When substitutionally Ce-doped Zn2SnO4 (P4122) (25% of Sn sites, 3.1×10²¹ cm⁻³) (periodic array of neutral dopants, at the undoped r2SCAN lattice, no spin-orbit coupling) is calculated with TASK on r2SCAN geometries (remark: not checked against measurements), the shift of the lowest VBM sublevel (doped − undoped) is -0.070 eV, the Bloch spectral weight of the lowest level of the split VBM is 38 %, the energy of the second-lowest VBM-derived level in the doped crystal relative to the undoped VBM is -0.010 eV, the VBM spectral weight (second split component from the bottom) is 22 %, the shift of the third-lowest valence-band-edge sublevel upon doping is 0.085 eV and the spectral weight of the third-lowest level into which the valence band edge splits is 34 %.